{"formula": "Li₂LaScTe₄", "sg": "P2/m", "xc": "r2SCAN", "ΔH_f [eV per atom]": -1.47}
{"formula": "InGa6P4Sb3", "sg": "Cm", "xc": "r²SCAN+D3(BJ)-ATM", "average electron effective mass [m0]": 0.29}